First-principles data

LAK + Boltzmann transport with a constant mean free path run on Chevrel-phase Mo3Se4, r2SCAN-optimized geometry (remark: not checked against measurements) finished: transverse orbital magnetoresistance Δρ/ρ (averaged over three axes, with field times mean free path at 100 T nm) = 4.9 %, transverse orbital magnetoresistance Δρ/ρ (averaged over three axes, with field times mean free path at 1000 T nm) = 120 %, longitudinal orbital magnetoresistance Δρ/ρ (averaged over three axes, with field times mean free path at 100 T nm) = 3.2 %, longitudinal orbital magnetoresistance Δρ/ρ (averaged over three axes, with field times mean free path at 1000 T nm) = 56 %
RPBE//rev-vdW-DF2 run on Al(CH3)I(a) → Al(CH3)(a) + I(a) on the Mo(111) facet (remark: this method puts whole depositions too far uphill) finished: reaction energy (each species adsorbed separately) = -0.49 eV
transition-state theory on r2SCAN+rVV10 run on non-crystalline Ta2O5 with 4.7 surface OH groups per square nanometer, tetrakis(dimethylamido)hafnium adsorbed on a full inhibitor layer of ethanol (bound by EtOH + OH* → C2H5O* + H2O; 4.7 per nm²), less one molecule per cell,, 1.27 nm² periodic slab model (remark: not checked against measurements; one patch of a glass that a learned potential made; the slab has a lower form; with estimated vibrations) finished: Arrhenius activation energy of molecular desorption (250 °C) = 1.71 eV, log10 of the prefactor of molecular desorption in s⁻¹ (250 °C) = 23.7, log10 of the rate constant of molecular desorption in s⁻¹ (150 °C) = 3.3, log10 of the rate constant of molecular desorption in s⁻¹ (250 °C) = 7.2, log10 of the rate constant of molecular desorption in s⁻¹ (350 °C) = 9.9
RPBE at r2SCAN's lattice run on c-silicon, F–C complex (F_i–C_i), Cs-symmetric defect, net charge -1 (remark: further local modes may be missing) finished: mean distance from C to 3 Si neighbours (for the defect's C, 64-site cell, one k-point) = 1.800 Å, bond length F-Si (at the defect, 64-site cell, one k-point) = 1.693 Å
r²SCAN run on InP (F-43m) with Be on 1.56% of the In sites (3.1×10²⁰ cm⁻³), periodic array of neutral dopants, at the undoped r2SCAN+rVV10 lattice (remark: the same calculation in HSE06 missed its lab check) finished: change from spin-orbit coupling in the optical effective mass (undoped host with as many holes in rigid bands) = 14 %
CCSD(T)//PBE0-D3(BJ) run on the gas-phase reaction SbH2Ph → SbH2 + Ph (remark: not checked against measurements) finished: bond dissociation enthalpy at 298 K = 278.5 kJ/mol
r2SCAN on r2SCAN+rVV10 geometries run on bare amorphous InGaZnO4, Cl atom (bonded to In, and to In of the surface) of intact adsorbed InCl3, coverage 0.86 per nm² (remark: one small patch, and a learned potential made the glass) finished: Bader charge of Cl (ground state) = -0.59 e, Bader charge of Cl (with the core hole, counting its charge) = 0.07 e, adsorbate's gain of Bader electrons with the core hole (which overstates the charge transfer) = 0.25
PBE0-D3(BJ) run on gas-phase reaction NbCl5(NCMe) → NbCl5 + MeCN, NCMe: acetonitrile (remark: not checked against measurements) finished: bond dissociation enthalpy at 298 K = 68.7 kJ/mol, reaction entropy at 298 K and 1 bar = 130 J/(mol K)
rev-vdW-DF2 run on SiF2I adsorbed on Co/Si-terminated CoSi(100) (remark: this method missed its lab check) finished: formation energy (against HF(g), SiH4(g), HI(g) and H2(g)) = -4.98 eV
transition-state theory on ωB97M-V//PBE0-D3(BJ) with Lindemann falloff run on gas-phase reaction Al(N(CH3)2)2F → AlH(N(CH3)2)F + CH3NCH2 (remark: this method missed its lab check on main-group rates) finished: log10 of the rate constant in s⁻¹ (300 °C, in 100 Pa of N2) = -2.5
ωB97M-V//ωB97X-D3(BJ) run on product complex (PC) for the ligand exchange Ti(CH3)Cl3(g) + Al(CH3)3(g) → Ti(CH3)2Cl2(g) + Al(CH3)2Cl(g), total electron spin 0 (remark: not checked against measurements) finished: enthalpy at 298 K relative to the separated reactants = -75.1 kJ/mol
transition-state theory on r2SCAN+rVV10 (no better than guessing on published processes) run on uncovered TiN(100) compared with amorphous SiO2 having an OH density of 4.1 nm⁻², initial uptake of bis(cyclopentadienyl)ruthenium after the inhibitor 3-hexyne (100 Pa; a full layer wherever it stays), precursor pressure at the surface 10 Pa (remark: this method missed its lab check on sticking probabilities; first steps on ideal surfaces, not a film's selectivity; one patch of a glass that a learned potential made; the slab has a lower form; this approach missed its lab check on selectivity; uptake on TiN(100) is rough) finished: log10 of the uptake rate on TiN(100) over that on SiO2 (150 °C) = -11.2, log10 of the uptake rate on TiN(100) over that on SiO2 (250 °C) = -9.9, log10 of the uptake rate on TiN(100) over that on SiO2 (350 °C) = -8.9